Simulation summary

Q: What does HSE06+D3 give for As<sub>4</sub>S<sub>3</sub> (Pnma, #62)?
A: The theoretical E<sub>g</sub> is 2.50 eV.

Task: estimate the r2SCAN+rVV10 result for the (10-2) surface plane of Ta<sub>3</sub>Ni<sub>7</sub> (P-1, #2) (no spin).
Answer: surface energy 3.22 J/m^2

Task: estimate the Boltzmann equation in PET-MAD, on a structure that the potential relaxed and DFT didn't result for MgHgS<sub>2</sub> (P-4m2, #115) (temperature: 300).
Answer: mean LTC at room temperature (phonon Boltzmann equation, machine-learned force field) 2.53 W/mK, κ<sub>L</sub> along the highest-κ<sub>L</sub> direction (BTE, MLIP, 300 K) 3.09 W/mK, LTC in the most thermally resistive direction at room temperature from the phonon Boltzmann equation with MLIP force constants 1.41 W/mK, ratio of κ<sub>L</sub> along the most conductive direction to that along the least conductive at room temperature (Boltzmann transport, ML interatomic potential) 2.19, average isotopically pure lattice thermal conductivity at room temperature (BTE, machine-learning potential) 2.57 W/mK and mean frequency-normalised phonon linewidth at room temperature from MLIP-based Boltzmann transport 4.10 %

Q: What does DFT-r2SCAN give for InGaAl2O6 (C2/c)?
A: The theoretical E<sub>g</sub> is 2.46 eV.